Relaxed structures from a DFT study of the reaction O-InMe(dmp)* + H2O → O-In(OH)(dmp)* + CH4 (co-reactant's ligand exchange; following O-H* + InMe2(dmp) → O-InMe(dmp)* + CH4; the grafted In is bonded to one O and one OH of the surface; dmp = 3-dimethylaminopropyl) on hydroxylated bixbyite In2O3(111), with 3.4 bridging OH per nm²

They can include metastable forms and reference structures, such as a clean host or a free molecule. Learned potentials proposed many of the starting structures, and made any amorphous part.

A slab (C5H24In49NO79), relaxed in r2SCAN+rVV10 with the first 49 atoms held:
158
Lattice="14.3236 0 0 -7.1618 12.4046 0 0 0 27.5" pbc="T T F"
H 4.276 0.312 6.001
H 11.913 3.546 6
H 5.291 8.563 6
H 0.086 6.326 6.257
H -1.729 9.163 6.256
H 1.632 9.319 6.257
O 4.125 0.157 6.938
O 12.12 3.493 6.937
O 5.232 8.755 6.94
O -0.043 6.332 7.211
O 1.694 9.202 7.21
O -1.659 9.272 7.21
O 3.449 5.996 7.621
O -3.697 6.417 7.621
O 0.241 12.394 7.621
O 8.838 3.029 7.812
O 5.363 3.233 7.812
O 7.277 6.14 7.812
O 10.528 0.131 7.859
O 2.008 3.218 7.858
O 8.942 9.053 7.859
In -1.904 5.331 8.169
In 3.492 8.091 8.17
In -1.595 11.385 8.169
In 3.666 1.933 8.328
In 7.031 1.986 8.265
In 10.812 2.209 8.328
In 9.084 5.096 8.264
In 5.364 5.319 8.264
In 7 8.26 8.328
In -0.003 8.269 8.389
In 1.7 5.216 8.525
In -3.497 8.32 8.525
In 1.79 11.269 8.525
In 0.347 2.245 8.673
In -5.394 10.978 8.673
In 5.04 11.583 8.672
O 1.87 0.644 8.817
O 12.826 1.298 8.816
O 6.782 10.46 8.818
O -0.257 4.351 9.133
O 3.517 10.007 9.134
O -3.268 10.448 9.133
O 5.279 0.783 9.196
O 11.002 4.181 9.196
O 5.197 7.437 9.195
O -1.653 7.294 9.305
O 1.667 7.327 9.305
O -0.021 10.185 9.306
O 7.326 2.222 10.342
O 5.441 4.938 10.329
O 8.722 5.179 10.34
O 3.478 2.355 10.519
O 7.448 8.199 10.519
O 10.54 1.833 10.55
O 1.939 4.89 10.687
O -3.902 8.277 10.692
O 1.955 11.654 10.711
O 0.298 2.031 10.836
O -5.545 11.141 10.827
O 5.261 11.645 10.842
In 12.547 1.355 11.147
In 2.058 0.872 11.158
In 5.392 1.31 11.186
In 10.503 4.033 11.216
In 5.561 7.071 11.21
In 6.899 10.176 11.156
In -0.001 4.147 11.311
In -3.577 10.336 11.313
In 3.575 10.338 11.317
In 7.155 4.112 11.365
In 0.265 10.482 11.438
In 8.774 1.182 11.546
In 3.806 4.228 11.473
In 1.777 6.93 11.454
In 8.905 6.972 11.458
In -2.067 7.387 11.462
O -0.295 6.265 11.774
O 1.86 9.035 11.778
O -1.587 9.536 11.791
O -1.924 3.397 11.938
O -3.254 12.389 11.947
O 5.187 9.045 11.951
O 6.862 0.056 12.093
O 10.836 5.918 12.137
O 3.755 6.435 12.134
O 5.59 3.04 12.389
O 8.884 3.251 12.397
O 6.986 6.007 12.369
O 7.275 10.447 13.245
O 1.647 0.986 13.278
O 12.662 0.958 13.257
O 0.276 3.979 13.479
O 3.3 4.082 13.474
O 9.014 7.459 13.454
O -3.87 10.19 13.47
O 3.547 10.675 13.483
O 9.064 0.727 13.674
O 1.48 7 13.806
O -1.876 7.629 13.808
In 2.098 9.09 13.944
O 0.365 10.264 13.922
In -0.353 6.044 13.959
In -1.785 9.685 13.971
In -1.653 3.07 14.118
In 5.384 9.452 14.111
In -3.738 12.346 14.107
In 7.115 0.085 14.211
In 7.169 12.378 14.181
In 3.486 6.075 14.336
In 10.983 0.185 14.425
In 7.272 6.286 14.439
In 10.64 6.353 14.353
In 8.762 9.284 14.449
In 1.856 2.93 14.492
In 8.944 2.956 14.482
In 5.174 3.198 14.457
O -2.005 5.075 14.783
O 3.784 8.166 14.781
O -1.857 11.619 14.793
O 7 2.14 14.894
O 8.934 5.042 14.905
O 5.45 5.253 14.899
O 3.65 1.842 15.043
O 10.89 2.317 14.958
O 6.91 8.285 15.021
O 5.6 11.337 15.244
O -0.002 1.944 15.337
O -5.461 11.425 15.377
O 2.169 4.804 15.696
O -4.137 8.139 15.7
H -0.202 1.683 16.273
H -5.489 11.628 16.32
H -4.541 8.068 16.584
O 3.375 12.302 16.57
H 2.283 4.796 16.65
H 10.429 0.814 16.856
H 6.461 8.413 17.226
In 5.215 11.44 17.274
O 13.622 0.664 17.568
H 7.82 10.365 18.014
H -4.184 10.36 18.07
N 8.946 8.657 18.337
C 6.426 8.753 18.267
H 4.292 9.132 18.254
H -3.298 8.883 18.448
H 13.779 0.926 18.477
C 5.215 9.658 18.503
C 7.738 9.442 18.605
H 8.156 6.752 18.737
C -4.202 9.45 18.673
H 9.906 6.89 18.894
H 6.309 7.865 18.898
C 8.96 7.401 19.077
H 5.144 9.966 19.549
H -4.184 9.736 19.739
H 7.725 9.759 19.668
H 8.855 7.558 20.165

A slab (C5H24In49NO79), relaxed in r2SCAN+rVV10 with the first 49 atoms held:
158
Lattice="14.3236 0 0 -7.1618 12.4046 0 0 0 27.5" pbc="T T F"
H 4.276 0.312 6.001
H 11.913 3.546 6
H 5.291 8.563 6
H 0.086 6.326 6.257
H -1.729 9.163 6.256
H 1.632 9.319 6.257
O 4.125 0.157 6.938
O 12.12 3.493 6.937
O 5.232 8.755 6.94
O -0.043 6.332 7.211
O 1.694 9.202 7.21
O -1.659 9.272 7.21
O 3.449 5.996 7.622
O -3.696 6.416 7.621
O 0.241 12.394 7.621
O 8.838 3.029 7.812
O 5.363 3.233 7.812
O 7.277 6.14 7.812
O 10.528 0.13 7.859
O 2.008 3.218 7.858
O 8.942 9.052 7.859
In -1.904 5.331 8.169
In 3.492 8.091 8.17
In -1.595 11.385 8.169
In 3.666 1.933 8.328
In 7.031 1.986 8.265
In 10.812 2.209 8.328
In 9.084 5.096 8.264
In 5.364 5.319 8.264
In 7 8.26 8.328
In -0.003 8.269 8.389
In 1.7 5.216 8.525
In -3.497 8.32 8.525
In 1.79 11.269 8.525
In 0.347 2.245 8.673
In -5.394 10.978 8.673
In 5.04 11.583 8.672
O 1.87 0.644 8.817
O 12.826 1.298 8.816
O 6.782 10.46 8.818
O -0.257 4.351 9.133
O 3.517 10.007 9.134
O -3.268 10.448 9.133
O 5.279 0.783 9.196
O 11.002 4.181 9.196
O 5.198 7.437 9.195
O -1.653 7.294 9.305
O 1.667 7.327 9.305
O -0.021 10.185 9.306
O 7.336 2.226 10.336
O 5.461 4.937 10.323
O 8.728 5.187 10.341
O 3.481 2.354 10.515
O 7.447 8.203 10.522
O 10.543 1.835 10.552
O 1.944 4.892 10.684
O -3.91 8.276 10.69
O 1.964 11.646 10.723
O 0.301 2.029 10.836
O -5.552 11.145 10.827
O 5.246 11.641 10.852
In 12.548 1.353 11.143
In 2.063 0.873 11.154
In 5.396 1.312 11.181
In 10.504 4.032 11.213
In 5.573 7.078 11.208
In 6.888 10.18 11.155
In 0.01 4.148 11.299
In -3.586 10.34 11.303
In 7.165 4.116 11.362
In -2.067 7.393 11.448
In 3.559 10.321 11.361
In 8.778 1.179 11.544
In 3.817 4.229 11.453
In 1.794 6.94 11.46
In 8.903 6.978 11.467
In 0.281 10.47 11.46
O -0.295 6.265 11.748
O 1.87 9.025 11.839
O -1.602 9.545 11.757
O -1.915 3.404 11.927
O -3.251 12.39 11.95
O 5.188 9.048 11.965
O 6.869 0.073 12.077
O 10.836 5.917 12.133
O 3.778 6.414 12.109
O 5.602 3.04 12.382
O 8.886 3.249 12.394
O 7 6.016 12.376
O 7.275 10.438 13.24
O 1.656 0.99 13.273
O 12.673 0.969 13.258
O 0.287 3.979 13.474
O 3.315 4.067 13.454
O 9.028 7.471 13.47
O -3.883 10.193 13.469
O 3.523 10.653 13.563
O 9.076 0.73 13.689
O 1.506 6.947 13.774
O -1.866 7.637 13.769
O 0.333 10.294 13.825
In -0.351 6.047 13.914
In -1.8 9.699 13.923
In -1.638 3.087 14.097
In 2.031 9.05 14.095
In 5.381 9.445 14.132
In -3.739 12.35 14.114
In 7.108 0.091 14.186
In -7.142 12.373 14.161
In 3.52 6.054 14.299
In 10.655 6.338 14.325
In 11.002 0.193 14.43
In 5.186 3.188 14.445
In 1.872 2.933 14.482
In 8.941 2.962 14.477
In 7.278 6.297 14.451
In 8.755 9.294 14.457
O 3.82 8.114 14.749
O -1.984 5.091 14.782
O -1.861 11.62 14.795
O 7.004 2.135 14.893
O 10.902 2.37 14.923
O 8.944 5.049 14.901
O 5.471 5.237 14.899
O 3.658 1.845 15.049
O 6.929 8.296 15.063
O 5.631 11.352 15.245
O 0.026 1.952 15.336
O -5.459 11.423 15.379
O 2.23 4.788 15.733
O -4.063 8.136 15.687
H -0.622 7.601 16.019
H -0.066 1.691 16.28
H -5.548 11.651 16.314
H 0.865 6.64 16.361
H -0.678 9.886 16.411
H 3.153 10.186 16.371
N 1.085 8.729 16.523
O 10.79 0.274 16.638
H 2.573 4.642 16.621
C 0.272 7.513 16.644
H -4.221 7.985 16.624
H 10.854 1.241 16.669
H 0.779 10.813 16.753
H 2.867 7.763 17.015
C 0.267 9.873 16.952
In 5.357 11.574 17.291
C 2.265 8.585 17.405
C 3.08 9.859 17.417
O -0.265 0.486 17.602
H 5.049 8.927 17.561
H -0.073 7.376 17.68
H 2.538 10.654 17.93
C 4.478 9.743 18.012
H 0.046 9.811 18.027
H 1.929 8.328 18.423
H -0.087 0.706 18.52
H 4.469 9.621 19.095

A slab (C5H24In49NO79), relaxed in r2SCAN+rVV10 with the first 49 atoms held:
158
Lattice="14.3236 0 0 -7.1618 12.4046 0 0 0 27.5" pbc="T T F"
H 4.276 0.312 6.001
H 11.913 3.546 6
H 5.291 8.563 6
H 0.086 6.326 6.257
H -1.729 9.163 6.256
H 1.632 9.319 6.257
O 4.125 0.157 6.938
O 12.12 3.493 6.937
O 5.232 8.755 6.94
O -0.043 6.332 7.211
O 1.694 9.202 7.21
O -1.659 9.272 7.21
O 3.449 5.996 7.621
O -3.697 6.417 7.621
O 0.241 12.394 7.621
O 8.838 3.029 7.812
O 5.363 3.233 7.812
O 7.277 6.14 7.812
O 10.528 0.131 7.859
O 2.008 3.218 7.858
O 8.942 9.053 7.859
In -1.904 5.331 8.169
In 3.492 8.091 8.17
In -1.595 11.385 8.169
In 3.666 1.933 8.328
In 7.031 1.986 8.265
In 10.812 2.209 8.328
In 9.084 5.096 8.264
In 5.364 5.319 8.264
In 7 8.26 8.328
In -0.003 8.269 8.389
In 1.7 5.216 8.525
In -3.497 8.32 8.525
In 1.79 11.269 8.525
In 0.347 2.245 8.673
In -5.394 10.978 8.673
In 5.04 11.583 8.672
O 1.87 0.644 8.817
O 12.826 1.298 8.816
O 6.782 10.46 8.818
O -0.257 4.351 9.133
O 3.517 10.007 9.134
O -3.268 10.448 9.133
O 5.279 0.783 9.196
O 11.002 4.181 9.196
O 5.197 7.437 9.195
O -1.653 7.294 9.305
O 1.667 7.327 9.305
O -0.021 10.185 9.306
O 7.323 2.25 10.326
O 5.467 4.94 10.324
O 8.724 5.225 10.335
O 10.559 1.849 10.527
O 3.478 2.339 10.525
O 7.448 8.205 10.524
O 1.94 4.881 10.69
O -3.912 8.282 10.7
O 1.955 11.647 10.684
O -5.546 11.144 10.835
O 0.286 2.014 10.85
O 5.243 11.642 10.854
In 6.893 10.189 11.128
In 2.053 0.871 11.189
In 5.42 1.282 11.206
In 12.534 1.333 11.188
In 10.514 4.057 11.212
In 5.57 7.062 11.194
In 0.004 4.127 11.31
In -3.562 10.348 11.299
In 3.531 10.326 11.325
In 7.173 4.137 11.368
In 3.824 4.212 11.445
In 8.769 1.202 11.461
In 1.791 6.93 11.46
In 8.898 6.997 11.485
In -2.061 7.402 11.454
In 0.285 10.484 11.468
O -0.306 6.239 11.753
O 1.873 9.013 11.832
O -1.586 9.533 11.755
O 5.173 9.046 11.89
O -1.932 3.377 11.972
O -3.26 12.395 11.961
O 6.888 0.059 12.129
O 3.779 6.403 12.101
O 10.815 5.951 12.158
O 5.617 3.042 12.373
O 8.899 3.345 12.382
O 6.983 6.038 12.401
O 7.235 10.408 13.242
O 12.658 0.902 13.34
O 1.634 0.956 13.328
O 9.174 0.854 13.453
O 0.283 3.937 13.494
O 3.351 4.053 13.453
O 8.936 7.485 13.523
O -3.827 10.182 13.45
O 3.525 10.648 13.518
O 1.515 6.914 13.773
O -1.856 7.628 13.781
O 0.374 10.247 13.812
In -0.356 6.014 13.913
In -1.745 9.707 13.931
In 5.33 9.484 13.982
In -1.664 3.027 14.138
In 2.04 9.02 14.111
In -3.673 12.343 14.136
In 7.35 0.029 14.31
In 3.533 6.029 14.281
In -3.664 6.346 14.342
In 7.153 12.32 14.266
In 9.003 2.944 14.445
In 5.257 3.159 14.442
In 10.878 0.144 14.485
In 1.905 2.91 14.458
In 7.3 6.288 14.474
In 8.822 9.343 14.454
O 3.869 8.1 14.701
O -1.999 5.048 14.772
O -1.772 11.63 14.778
O 7.082 2.134 14.895
O 8.977 5.05 14.913
O 5.503 5.243 14.916
O 3.698 1.848 15.044
O 10.918 2.251 15.068
O 6.918 8.431 15.24
O -5.427 11.398 15.341
O 0.03 1.931 15.404
O 5.617 11.208 15.424
O 2.252 4.757 15.734
O -4.042 8.146 15.671
O 1.965 12.082 15.785
H -0.667 7.587 15.978
H 0.771 6.526 16.277
H -5.532 11.263 16.316
H -0.096 1.919 16.359
N 1.098 8.591 16.545
H -0.57 9.881 16.522
H 3.363 9.892 16.507
H 9.091 0.255 16.556
H 2.633 4.59 16.602
C 0.22 7.415 16.596
H -4.185 8.069 16.619
H 2.772 7.436 16.94
In 6.243 9.728 16.866
H 0.944 10.639 16.998
C 0.351 9.734 17.089
C 2.273 8.296 17.39
C 3.269 9.436 17.496
O 8.08 10.359 17.546
H -0.135 7.241 17.623
H 4.713 7.851 17.894
C 4.616 8.931 18.031
H 0.083 9.549 18.139
H 2.887 10.229 18.144
H 1.929 7.997 18.395
H 8.16 10.429 18.499
H 4.75 9.141 19.092
